DFT results

PET-OMAD-S (machine-learned potential) gives In₂Al₅As₅Sb₂ (R3m) an incompressibility of 57 GPa.